DFT results

r²SCAN run on RuGe2 in C2/m finished: min. Ru–1NN distance = 2.491 Å, longest Ru bond length in the first coordination shell = 3.091 Å